Simulation summary

Task: estimate the HSE06 result for interstitial H near the interface of Al2O3 on In-terminated InAs(001) (0.1 Å into the amorphous Al2O3 from interface 2, the lower cation-terminated (001) face of InAs against Al2O3, bonded to 1 O at charge +1, bonded to 1 O at charge -1) (remark: one site in one model; one charge is only metastable; includes a wider rearrangement of the stack; the H stays a proton, with its electrons on the stack's own atoms; a charge may be bound only by the small cell; an unsure charge correction; this method missed its lab check).
Answer: vertical level above valence band of InAs (charge -1 to 0) 0.37 eV, relaxation energy after the vertical transition (charge -1 to 0) 0.39 eV and mass-weighted displacement ΔQ between the charge states (0/-1) 5.1 amu^½ Å